Calculated properties

Calculations on NaHoP4O12 (P21/c) with DFT (r2SCAN) yield a density of 3.73 g/cm³ and a ΔE vs. competing phases of -15 meV/atom.
With DFT (r2SCAN), we obtain for BaHf3N4 (R-3m) a density of 11.21 g/cm³, a ΔE vs. competing phases of 58 meV/atom, an energy of cohesion of 6.72 eV per atom and a DOS at the Fermi level of 0.26 per eV per atom.
With DFT (r2SCAN), we obtain for 4H-SrMnO3 a density of 5.46 g/cm³, a ΔE vs. competing phases of -37 meV/atom and an energy of cohesion of 5.34 eV per atom.
With DFT (r2SCAN), we obtain for NiPd3 (P4/mmm) a density of 11.24 g/cm³, a ΔE vs. competing phases of -4 meV/atom, an energy of cohesion of 4.26 eV per atom and a DOS at the Fermi level of 0.75 per eV per atom.
With r²SCAN+rVV10, we obtain for Pt2Sn2GeTe2 (F-43m) a density of 8.63 g/cm³, a ΔE vs. competing phases of 273 meV/atom, an energy of cohesion of 4.26 eV per atom and a DOS at the Fermi level of 0.54 per eV per atom.
Calculations on Ca15GeSi16N32 (P1) with r²SCAN+rVV10 yield a density of 3.33 g/cm³, a ΔE vs. competing phases of 31 meV/atom and an energy of cohesion of 5.63 eV per atom.
Measurements on In11Sn5.5S22 (alloy) find a density of 4.99 g/cm³ (single crystal, monoclinic, a = 1563.6 pm cell, X-ray). Calculations on In2SnS4 (Pnma) with DFT (r2SCAN) yield a density of 5.05 g/cm³ and an energy of cohesion of 3.50 eV per atom.
With DFT (r2SCAN), we obtain for KIrS2 (P-3m1) a density of 6.03 g/cm³, a ΔE vs. competing phases of 9 meV/atom and an energy of cohesion of 4.34 eV per atom.
Calculations on LuNiAs (F-43m) with DFT (r2SCAN) yield a density of 9.70 g/cm³, a ΔE vs. competing phases of 113 meV/atom and an energy of cohesion of 4.97 eV per atom.
With DFT (r2SCAN), we obtain for Sc3Hf6Co8 (I4/mmm) a density of 10.11 g/cm³, a ΔE vs. competing phases of 17 meV/atom, an energy of cohesion of 5.54 eV per atom and a DOS at the Fermi level of 0.52 per eV per atom.
Experiment gives CaSn(BO3)2 (R-3) a density of 4.2 g/cm³ (nordenskiöldine). With DFT (r2SCAN), we obtain for dolomite-type CaSn(BO3)2 a density of 4.17 g/cm³, a ΔE vs. competing phases of -16 meV/atom and an energy of cohesion of 6.11 eV per atom.
With DFT (r2SCAN), we obtain for Cs2BaF4 (I4/mmm) a density of 4.18 g/cm³, a ΔE vs. competing phases of 81 meV/atom and an energy of cohesion of 4.33 eV per atom.